formula & symmetry & method & magnetization M [Bohr magnetons per atom] \\
\hline
rhombohedral YInTe$_{2}$ & R3m & r2SCAN+rVV10 & 0.00 \\